Computed values

[r²SCAN] Be2Si2P3As (C2): atomic volume = 17 Å3/atom
[HSE] Pd2BaO4 (P21/m): atomic volume = 14 Å3/atom
[DFT-LDA] PtCo2 (Cmcm): atomic volume = 12 Å3/atom
[r²SCAN] MnPtAu2 (P4/mmm) (remark: not the ground state): atomic volume = 16 Å3/atom